| Formula | Symmetry | Theory | Result |
|---|---|---|---|
| Ag₄Zn₂Al₃ | C2/m | r²SCAN | imaginary part of the dielectric constant due to interband transitions at 3 eV 13; imaginary part of the dielectric constant due to interband transitions at 5 eV 2.7 |
| Ni₂FeGa | Fm3̄m | r²SCAN | imaginary part of the dielectric constant due to interband transitions at 0.5 eV 27; imaginary part of the dielectric constant due to interband transitions at 0.75 eV 11; imaginary part of the dielectric constant due to interband transitions at 1 eV 9.0; imaginary part of the dielectric constant due to interband transitions at 1.25 eV 5.6; imaginary part of the dielectric constant due to interband transitions at 1.5 eV 11; imaginary part of the dielectric constant due to interband transitions at 2 eV 21 |
| RbAcAu2Sb2 | P-3m1 | r2SCAN+rVV10 | imaginary part of the dielectric constant due to interband transitions at 3 eV 14; imaginary part of the dielectric constant due to interband transitions at 5 eV 6.1 |
| W2As3 | P21/m | r²SCAN | imaginary part of the dielectric constant due to interband transitions at 3 eV 16; imaginary part of the dielectric constant due to interband transitions at 5 eV 15 |
| WNi₄Pd | F4̄3m | r²SCAN | imaginary part of the dielectric constant due to interband transitions at 3 eV 19; imaginary part of the dielectric constant due to interband transitions at 5 eV 6.9 |
| Y₃Mg₃CuSn₂ | P6̄2m | r²SCAN | imaginary part of the dielectric constant due to interband transitions at 3 eV 11; imaginary part of the dielectric constant due to interband transitions at 5 eV 7.6 |
| LaAu₂InGa | P4/nmm | r²SCAN | imaginary part of the dielectric constant due to interband transitions at 3 eV 11; imaginary part of the dielectric constant due to interband transitions at 5 eV 6.5 |
| ordered CaNi₂Ge₀.₅Si₁.₅ | P4̄m2 | r²SCAN | imaginary part of the dielectric constant due to interband transitions at 3 eV 7.0; imaginary part of the dielectric constant due to interband transitions at 5 eV 8.8 |
| Ta₂Mo₉ | C2/m | r²SCAN | imaginary part of the dielectric constant due to interband transitions at 0.5 eV 64; imaginary part of the dielectric constant due to interband transitions at 0.75 eV 34; imaginary part of the dielectric constant due to interband transitions at 1 eV 31; imaginary part of the dielectric constant due to interband transitions at 1.25 eV 32; imaginary part of the dielectric constant due to interband transitions at 1.5 eV 33; imaginary part of the dielectric constant due to interband transitions at 2 eV 29 |
| Rh₃PtGa | C2/c | r²SCAN | imaginary part of the dielectric constant due to interband transitions at 0.5 eV 138; imaginary part of the dielectric constant due to interband transitions at 0.75 eV 106; imaginary part of the dielectric constant due to interband transitions at 1 eV 78; imaginary part of the dielectric constant due to interband transitions at 1.25 eV 69; imaginary part of the dielectric constant due to interband transitions at 1.5 eV 51; imaginary part of the dielectric constant due to interband transitions at 2 eV 31 |
| Nb₂PdSn | P2₁/m | r²SCAN | imaginary part of the dielectric constant due to interband transitions at 3 eV 18; imaginary part of the dielectric constant due to interband transitions at 5 eV 12 |
| Sr₃Pt₃Ga₈ | C2/m | r²SCAN | imaginary part of the dielectric constant due to interband transitions at 3 eV 12; imaginary part of the dielectric constant due to interband transitions at 5 eV 6.9 |
| Mg₂Pd₃Au₃ | Pmmm | r²SCAN | imaginary part of the dielectric constant due to interband transitions at 0.5 eV 29; imaginary part of the dielectric constant due to interband transitions at 0.75 eV 28; imaginary part of the dielectric constant due to interband transitions at 1 eV 33; imaginary part of the dielectric constant due to interband transitions at 1.25 eV 33; imaginary part of the dielectric constant due to interband transitions at 1.5 eV 31; imaginary part of the dielectric constant due to interband transitions at 2 eV 20 |
| AgSn3Se4 | Cmmm | r2SCAN+rVV10 | imaginary part of the dielectric constant due to interband transitions at 3 eV 18; imaginary part of the dielectric constant due to interband transitions at 5 eV 5.7 |
| Ti₃Rh₂Zn | P4/mmm | r²SCAN | imaginary part of the dielectric constant due to interband transitions at 0.5 eV 68; imaginary part of the dielectric constant due to interband transitions at 0.75 eV 49; imaginary part of the dielectric constant due to interband transitions at 1 eV 36; imaginary part of the dielectric constant due to interband transitions at 1.25 eV 26; imaginary part of the dielectric constant due to interband transitions at 1.5 eV 24; imaginary part of the dielectric constant due to interband transitions at 2 eV 16 |
| LaAuGa | Imm2 | r²SCAN | imaginary part of the dielectric constant due to interband transitions at 3 eV 10; imaginary part of the dielectric constant due to interband transitions at 5 eV 7.8 |
| La₅GaTe₄ | I4/m | r2SCAN+rVV10 | imaginary part of the dielectric constant due to interband transitions at 0.5 eV 19; imaginary part of the dielectric constant due to interband transitions at 0.75 eV 11; imaginary part of the dielectric constant due to interband transitions at 1 eV 15; imaginary part of the dielectric constant due to interband transitions at 1.25 eV 11; imaginary part of the dielectric constant due to interband transitions at 1.5 eV 7.9; imaginary part of the dielectric constant due to interband transitions at 2 eV 7.1 |
| La5GeSe4 | I4/m | r2SCAN+rVV10 | imaginary part of the dielectric constant due to interband transitions at 3 eV 5.0; imaginary part of the dielectric constant due to interband transitions at 5 eV 7.6 |
| YPt2B2C | I4/mmm | r²SCAN | imaginary part of the dielectric constant due to interband transitions at 3 eV 13; imaginary part of the dielectric constant due to interband transitions at 5 eV 7.8 |
| Ba₆Au₅As | Immm | r²SCAN | imaginary part of the dielectric constant due to interband transitions at 3 eV 4.2; imaginary part of the dielectric constant due to interband transitions at 5 eV 5.5 |
| Zr₂BC | Cmcm | r²SCAN | imaginary part of the dielectric constant due to interband transitions at 3 eV 13; imaginary part of the dielectric constant due to interband transitions at 5 eV 8.9 |
| Mg₂Zr₂Rh₃ | R3̄m | r²SCAN | imaginary part of the dielectric constant due to interband transitions at 0.5 eV 57; imaginary part of the dielectric constant due to interband transitions at 0.75 eV 47; imaginary part of the dielectric constant due to interband transitions at 1 eV 29; imaginary part of the dielectric constant due to interband transitions at 1.25 eV 21; imaginary part of the dielectric constant due to interband transitions at 1.5 eV 18; imaginary part of the dielectric constant due to interband transitions at 2 eV 19 |
| VMoIrPt | Pmmm | r²SCAN | imaginary part of the dielectric constant due to interband transitions at 3 eV 28; imaginary part of the dielectric constant due to interband transitions at 5 eV 9.6 |
| ScMgRuPd | P4mm | r²SCAN | imaginary part of the dielectric constant due to interband transitions at 0.5 eV 65; imaginary part of the dielectric constant due to interband transitions at 0.75 eV 44; imaginary part of the dielectric constant due to interband transitions at 1 eV 24; imaginary part of the dielectric constant due to interband transitions at 1.25 eV 22; imaginary part of the dielectric constant due to interband transitions at 1.5 eV 35; imaginary part of the dielectric constant due to interband transitions at 2 eV 14 |
| Hf₃Ga₃Al₂ | Cmcm | r²SCAN | imaginary part of the dielectric constant due to interband transitions at 0.5 eV 63; imaginary part of the dielectric constant due to interband transitions at 0.75 eV 41; imaginary part of the dielectric constant due to interband transitions at 1 eV 37; imaginary part of the dielectric constant due to interband transitions at 1.25 eV 32; imaginary part of the dielectric constant due to interband transitions at 1.5 eV 27; imaginary part of the dielectric constant due to interband transitions at 2 eV 23 |
| Hf₃Ni₇Si₄ | C2/m | r²SCAN | imaginary part of the dielectric constant due to interband transitions at 3 eV 14; imaginary part of the dielectric constant due to interband transitions at 5 eV 9.5 |
| Ta2TeSe2 | P21/m | r²SCAN | imaginary part of the dielectric constant due to interband transitions at 3 eV 11; imaginary part of the dielectric constant due to interband transitions at 5 eV 10 |
| Y₂MoRu₃ | R3̄m | r²SCAN | imaginary part of the dielectric constant due to interband transitions at 0.5 eV 75; imaginary part of the dielectric constant due to interband transitions at 0.75 eV 50; imaginary part of the dielectric constant due to interband transitions at 1 eV 38; imaginary part of the dielectric constant due to interband transitions at 1.25 eV 35; imaginary part of the dielectric constant due to interband transitions at 1.5 eV 36; imaginary part of the dielectric constant due to interband transitions at 2 eV 32 |
| MgIr₃Al₂ | Cmmm | r²SCAN | imaginary part of the dielectric constant due to interband transitions at 3 eV 12; imaginary part of the dielectric constant due to interband transitions at 5 eV 7.1 |
| Sc₂MgAu | P4/mmm | r²SCAN | imaginary part of the dielectric constant due to interband transitions at 3 eV 8.6; imaginary part of the dielectric constant due to interband transitions at 5 eV 8.0 |
| Zr2MoZn | P4/mmm | r²SCAN | imaginary part of the dielectric constant due to interband transitions at 0.5 eV 71; imaginary part of the dielectric constant due to interband transitions at 0.75 eV 44; imaginary part of the dielectric constant due to interband transitions at 1 eV 30; imaginary part of the dielectric constant due to interband transitions at 1.25 eV 23; imaginary part of the dielectric constant due to interband transitions at 1.5 eV 18; imaginary part of the dielectric constant due to interband transitions at 2 eV 18 |
| ordered SrCuSb₀.₅P₀.₅ | P6̄m2 | r²SCAN | imaginary part of the dielectric constant due to interband transitions at 0.5 eV 0.16; imaginary part of the dielectric constant due to interband transitions at 0.75 eV 0.13; imaginary part of the dielectric constant due to interband transitions at 1 eV 0.28; imaginary part of the dielectric constant due to interband transitions at 1.25 eV 0.41; imaginary part of the dielectric constant due to interband transitions at 1.5 eV 1.6; imaginary part of the dielectric constant due to interband transitions at 2 eV 14 |